Calculated properties

Pd<sub>5</sub>ZrCa<sub>4</sub>, (110)-oriented film, slab thickness ca. 10 Å, Miller indices {110} referred to the underlying cubic lattice | r²SCAN | work function Φ: 3.11 eV
In3Ga5NAs7 (P1) | PBEsol | cell volume per atom: 21.0 Å³ per atom
Ta<sub>4</sub>Hf<sub>2</sub>Si<sub>3</sub>Ge (Amm2) | r²SCAN | average DOS within approximately ±0.4 eV of the Fermi level: 0.269 states/eV per atom | G<sub>VRH</sub>: 127.2 GPa | VRH-averaged elastic modulus E: 313.8 GPa | ΔH<sub>mix</sub> relative to HfTa<sub>2</sub>Si<sub>2</sub> (P4/mbm) and HfTa<sub>2</sub>Ge<sub>2</sub> (P4/mbm): -0.091 meV atom⁻¹ | Poisson's ratio (Voigt–Reuss–Hill average): 0.233 | longitudinal wave velocity of the polycrystalline aggregate: 5.405 km/s
Mo<sub>2</sub>NbS<sub>2</sub>Se<sub>4</sub> (Cm), freestanding sheet, thickness 1 layer | LDA | work function Φ: 5.76 eV
ScSbSe<sub>3</sub>, germanium dopant on an antimony site (Ge<sub>Sb</sub>) in a sheet, site fraction 1/4 | PBEsol (remark: doubtful) | work function Φ: 5.70 eV
VCaO<sub>3</sub>, (100)-oriented film, roughly 8 Å in thickness, outermost O sites occupied by S | PBEsol | average nearest-neighbor distance ⟨d<sub>NN</sub>⟩: 1.979 Å | thickness between the outermost atoms: 8.638 Å | shortest interatomic distance between a substituted site and the remainder of the film: 2.172 Å
Fe<sub>4</sub>Si<sub>3</sub>Ge<sub>5</sub> (C2) | PET-OMat-S (machine-learned potential) | cell volume per atom: 16.2 Å³ per atom
TiSc<sub>2</sub>As<sub>3</sub> (I4/mmm), (110) surface plane, film 10.6 angstroms in thickness | MVS | work function Φ: 4.05 eV
HgScCsF<sub>6</sub> (P312), neutral cesium interstitial (Cs<sub>i</sub>), 27-atom simulation cell | r²SCAN (remark: doubtful: a reported test of magnetic order or of stability may not show what is said of it) | greatest distance moved by any host atom: 2.517 Å
Pd2In (C2/m), (110) surface, 14.7 Å film | PET-OMAD-S (machine-learned potential) | E<sub>surf</sub>: 1.52 J m-2
CdMg<sub>2</sub>CaSe<sub>4</sub> (I4/mmm) | r²SCAN | ΔH<sub>f</sub>: -1.43 eV per atom
AlFeO<sub>4</sub> (I4<sub>1</sub>md), (110) surface plane, film 8.7 angstroms in thickness | PBEsol (remark: not the ground state) | net magnetic moment μ: 0.50 μ_B/atom